monoclinic Ni2PdCo3 [P2/m, no. 10] by EAM (force field) (remark: without LO-TO splitting) → maximum zone-center phonon frequency (no LO-TO splitting) 298 cm^-1
Mg3Zn3Se5Te [P3m1] by SevenNet-l3i5 (machine-learned potential) (remark: without LO-TO splitting) → maximum zone-center phonon frequency (no LO-TO splitting) 288 cm^-1
InNi5 [P-62m] by MACE-MPA-0 (machine-learned potential) (remark: without LO-TO splitting) → maximum zone-center phonon frequency (no LO-TO splitting) 251 cm^-1
Co3PdNi4 [C2/m] by SevenNet-0 (machine-learned potential) (remark: without LO-TO splitting) → maximum zone-center phonon frequency (no LO-TO splitting) 260 cm^-1
LiLuRhSb [F-43m] by DFT-HSE06 (remark: without LO-TO splitting) → maximum zone-center phonon frequency (no LO-TO splitting) 348 cm^-1
monoclinic Mg5S2SeTe2 [C2/m, no. 12] by MACE-MPA-0 (machine-learned potential) (remark: without LO-TO splitting) → maximum zone-center phonon frequency (no LO-TO splitting) 281 cm^-1
trigonal BiZnSrH [P3m1, no. 156] by optPBE-vdW (remark: without LO-TO splitting) → maximum zone-center phonon frequency (no LO-TO splitting) 1191 cm^-1
orthorhombic Bi3SnGaZn [Imm2, no. 44] by DFT-PBEsol (remark: without LO-TO splitting) → maximum zone-center phonon frequency (no LO-TO splitting) 175 cm^-1
tetragonal PdZrGe2 [P4/nmm, no. 129] by MACE-MPA-0 (machine-learned potential) (remark: without LO-TO splitting) → maximum zone-center phonon frequency (no LO-TO splitting) 230 cm^-1
tetragonal Cu3Ni4Fe [P4/mmm, no. 123] by MACE-MPA-0 (machine-learned potential) (remark: without LO-TO splitting) → maximum zone-center phonon frequency (no LO-TO splitting) 260 cm^-1
C4H7BrINS2 [Cc], at 6 GPa by r2SCAN+D3(BJ) (remark: without LO-TO splitting) → maximum zone-center phonon frequency (no LO-TO splitting) 3228 cm^-1
orthorhombic In5Pd8Ni [Amm2, no. 38] by MACE-MPA-0 (machine-learned potential) (remark: without LO-TO splitting) → maximum zone-center phonon frequency (no LO-TO splitting) 180 cm^-1